Task: estimate the rev-vdW-DF2 result for AlH3Br(ads) → AlH3(ads) + Br(ads) on Al-terminated Al3Ta(110).
Answer: Al–Br distance in the transition state, breaking bond 2.71 Å, imaginary frequency of the transition state (magnitude, rigid slab) 167 cm⁻¹, Q_ads^TS (Bader, net) -1.40 e and ZPE correction to the forward barrier -0.02 eV

Q: What does rev-vdW-DF2 give for the reaction Al(CH3)BrCl* → Al(CH3)Cl* + Br* on Al-terminated Al3Ti(110)?
A: The Al–Br distance in the transition state, breaking bond is 3.23 Å, the imaginary frequency of the transition state (magnitude, rigid slab) is 42 cm⁻¹, the Q_ads^TS (Bader, net) is -1.21 e and the ZPE correction to the forward barrier is -0.01 eV.

Q: What does rev-vdW-DF2 give for the decomposition Al(CH3)2BrCl* → Al(CH3)2Cl* + Br* over Al-terminated γ-TiAl(110)?
A: The Al–Br distance in the transition state, breaking bond is 2.76 Å, the imaginary frequency of the transition state (magnitude, rigid slab) is 65 cm⁻¹, the Q_ads^TS (Bader, net) is -0.99 e and the ZPE correction to the forward barrier is -0.01 eV.

Q: What does rev-vdW-DF2 give for AlH3Br* → AlH3* + Br* on W(110)?
A: The Al–Br distance in the transition state, breaking bond is 3.10 Å, the imaginary frequency of the transition state (magnitude, rigid slab) is 70 cm⁻¹, the Q_ads^TS (Bader, net) is -0.54 e and the ZPE correction to the forward barrier is -0.03 eV.

Q: What does rev-vdW-DF2 give for the reaction Al(N(CH3)2)Br2* → Al(N(CH3)2)Br* + Br* on Al/Sc-terminated Al3Sc(111)?
A: The Al–Br distance in the transition state, breaking bond is 3.16 Å, the imaginary frequency of the transition state (magnitude, rigid slab) is 3 cm⁻¹, the Q_ads^TS (Bader, net) is -1.16 e and the ZPE correction to the forward barrier is -0.03 eV.